Computed values

a constant relaxation time in r2SCAN with spin-orbit coupling predicts that InSb3Te6 in R-3m, no. 166 (temperature: 300) has a Seebeck coefficient without doping at 300 K of 39 μV/K.

a constant relaxation time in r2SCAN with spin-orbit coupling gives ZrBaTe3 in Pnma, no. 62 (temperature: 300) a Seebeck coefficient without doping at 300 K of -21 μV/K.